formula & case & theory & ionization potential [eV] \\
\hline
Cl1 Sc1 Te1 & free-standing 2D crystal, on the lattice of GaTeCl & DFT (PBE) & 7.14 \\